{"compound": "Ga₅Al₂N₇", "space_group": "Imm2", "system": "Imm2 ordered phase, 43% dissimilar pairs", "method": "r²SCAN", "E_rel (reference: Imm2 ordering, 29% unlike pairs) [meV/atom]": -1.444}